First-principles data

1. Mg2ZrTaN4 [P2/m]: PBEsol E_f -1.3 eV per atom